DFT results

formula & space group & system & functional & result \\
\hline
NiSi (nickel monosilicide) & - & slab model of the (010) surface, about 8 Å thick, with Co for the outermost Ni & GGA-PBEsol & magnetic moment per atom 0.06 μ_B/atom \\
SnBiSbTe4 & R-3m & - & HSE06 & calculated band gap 0.64 eV \\